Simulation summary

ZnSe(100)/ZnSnAs₂(100) interface, lattice match 3 by r2SCAN+rVV10 -> shortest interatomic distance across the interface 2.40 Å